Computed values

| compound | symmetry | method | remark | magnetic moment [Bohr magnetons per atom] |
|---|---|---|---|---|
| SmTh3Pt12 | P4/mmm | r2SCAN | 4f moments left out | 0.00 |
| LiSn2Te3 | P-3m1 | r²SCAN+rVV10 | - | 0.00 |
| MgIn10O16 | R3m, rhombohedral | r2SCAN | - | 0.00 |
| Rb2HfO3 | Cmcm, orthorhombic | r2SCAN | - | 0.00 |
| Sm2NiP2 | P6_3/mmc, hexagonal | r2SCAN | 4f moments left out | 0.00 |
| Mg2Ir6B | Fm-3m, cubic | r2SCAN | - | 0.00 |
| Sr2SeS | R-3m, rhombohedral | HSE06 | - | 0.00 |
| Y4PtCd | F-43m, cubic | r2SCAN | - | 0.00 |
| Ti8In4BN3 | P-3m1, trigonal | r2SCAN | - | 0.00 |
| Ca2Bi10O17 | P1 | r²SCAN+rVV10 | - | 0.00 |
| Hf3ON | R3c, rhombohedral | r2SCAN | - | 0.00 |
| Cu2FeO4 | Imma, orthorhombic | r²SCAN+U | - | 0.00 |
| Cu4W5O17 | P-1, triclinic | HSE06 | - | 0.00 |
| TiV2O4 | Fd-3m, cubic | r²SCAN+U | - | 0.00 |
| Ti3Se | Cmcm, orthorhombic | r2SCAN | - | 0.00 |
| CaSnTeO6 | P312, trigonal | r2SCAN | - | 0.00 |